First-principles data

When Ag6AsPS8 in Pm is calculated with PBEsol, the atomic volume is 21.2 Å³/atom. We ran HSE06 on Rb4HCl2Br in P2/m, no. 10 (uniaxial strain ε = -1% along [100]) (remark: without LO-TO splitting) and found that its highest-frequency Γ mode without LO–TO splitting is 435 cm-1.